{"compound": "Si (silicon)", "system": "tin–vacancy pair (Sn_Si–v_Si), lowest-energy structure taken separately for each charge", "method": "HSE06", "remark": "the spin is unsure", "thermodynamic transition level ε(+1/0) relative to the valence band maximum at a hydrostatic volumetric strain of -1.5% [eV]": 0.190, "thermodynamic transition level ε(+1/0) relative to the valence band maximum at a hydrostatic volumetric strain of +1.5% [eV]": 0.206, "charge transition level ε(+1/0) relative to the VBM at -2% biaxial strain in the (001) plane, most favorable defect orientation [eV]": 0.149, "charge transition level ε(+1/0) relative to the VBM at +2% biaxial strain in the (001) plane, most favorable defect orientation [eV]": 0.078, "(+1/0) charge transition level above the VBM at -1% strain under uniaxial stress along [110], most favorable defect orientation [eV]": 0.120, "(+1/0) charge transition level above the VBM at +1% strain under uniaxial stress along [110], most favorable defect orientation [eV]": 0.180}
{"compound": "beta-gallium oxide", "space_group": "C2/m", "system": "rhenium-on-gallium substitution (Re_Ga), lowest-energy structure taken separately for each charge", "method": "HSE06", "remark": "the supercell may bias an open shell's anisotropy; not checked against measurements", "thermodynamic transition level ε(+2/+1) relative to the valence band maximum at a hydrostatic volumetric strain of -1.5% [eV]": 1.790, "thermodynamic transition level ε(+2/+1) relative to the valence band maximum at a hydrostatic volumetric strain of +1.5% [eV]": 1.783, "defect level E(+2/+1) − E_v, (001) biaxial strain of -2% [eV]": 1.833, "defect level E(+2/+1) − E_v, (001) biaxial strain of +2% [eV]": 1.666, "Fermi level above E_V at which the stable charge state changes between +2 and +1, at -1% strain under uniaxial stress along [100] [eV]": 1.807, "Fermi level above E_V at which the stable charge state changes between +2 and +1, at +1% strain under uniaxial stress along [100] [eV]": 1.764}
{"compound": "4H-silicon carbide", "space_group": "P6_3mc", "system": "platinum at an interstitial site (Pt_i), lowest-energy structure taken separately for each charge", "method": "HSE06", "remark": "not checked against measurements", "thermodynamic transition level ε(+2/+1) relative to the valence band maximum at a hydrostatic volumetric strain of -1.5% [eV]": 0.719, "thermodynamic transition level ε(+2/+1) relative to the valence band maximum at a hydrostatic volumetric strain of +1.5% [eV]": 0.709, "defect level E(+2/+1) − E_v, (001) biaxial strain of -2% [eV]": 0.799, "defect level E(+2/+1) − E_v, (001) biaxial strain of +2% [eV]": 0.484, "(+2/+1) charge transition level above the VBM at -1% strain under uniaxial stress along [100], most favorable defect orientation [eV]": 0.637, "(+2/+1) charge transition level above the VBM at +1% strain under uniaxial stress along [100], most favorable defect orientation [eV]": 0.634}
{"compound": "GaAs (gallium arsenide)", "system": "vacancy–hydrogen defect pair (v_As–H_i), lowest-energy structure taken separately for each charge", "method": "HSE06", "thermodynamic transition level ε(+2/0) relative to the valence band maximum at a hydrostatic volumetric strain of -1.5% [eV]": 0.526, "thermodynamic transition level ε(+2/0) relative to the valence band maximum at a hydrostatic volumetric strain of +1.5% [eV]": 0.676, "charge transition level ε(+2/0) relative to the VBM at +2% biaxial strain in the (001) plane, most favorable defect orientation [eV]": 0.530, "(+2/0) charge transition level above the VBM at -1% strain under uniaxial stress along [110], most favorable defect orientation [eV]": 0.462, "(+2/0) charge transition level above the VBM at +1% strain under uniaxial stress along [110], most favorable defect orientation [eV]": 0.578}